DD-PBE0 on HSE06 geometries predicts that a defect pair of Ge incorporated on the Al sublattice and O incorporated on the N sublattice (GeAl–ON) in w-AlN (charge +1, spin 1/2, about Cs symmetry, nucleus: N with 1 Ge at 1.89 Å and 3 Al at 1.90 to 1.93 Å, 1.89 Å from the atom with the most spin, mean of 2 alike) (remark: this charge is never the stable one) has a ¹⁴N Fermi contact hyperfine constant of 24.4 MHz, a nitrogen-14 anisotropic hyperfine parameter (A∥ − a)/2 of 4.43 MHz, a C_Q(¹⁴N) of 1.90 MHz and a net spin within the atom's Voronoi cell of 0.087 electrons.

r2SCAN on HSE06 geometries gives a defect pair of Si incorporated on the B sublattice and a B vacancy (SiB–VB) in c-BN (charge -1, spin 1/2, about Cs symmetry, nucleus: N with 4 B at 1.56 to 1.58 Å, 2.43 Å from the atom with the most spin, mean of 2 alike) (remark: in a test radical the isotropic part was over 25% off the all-electron value) a ¹⁴N Fermi contact hyperfine constant of 9.34 MHz and a nitrogen-14 anisotropic hyperfine parameter (A∥ − a)/2 of 2.82 MHz.

HSE06 predicts that an interstitial Rh atom (Rhᵢ) in wurtzite GaN (charge 0, spin 1/2, about C1 symmetry, nucleus: N with 3 Ga at 1.85 to 2.10 Å and 1 Rh at 1.92 Å, 1.92 Å from the atom with the most spin) has a ¹⁴N Fermi contact hyperfine constant of 9.96 MHz, a nitrogen-14 anisotropic hyperfine parameter (A∥ − a)/2 of 12.8 MHz, a net spin within the atom's Voronoi cell of 0.248 electrons, a net s-electron spin within the atom's projector augmented-wave sphere of 0.007 electrons and an integrated p spin density inside the atomic PAW sphere of 0.168 electrons.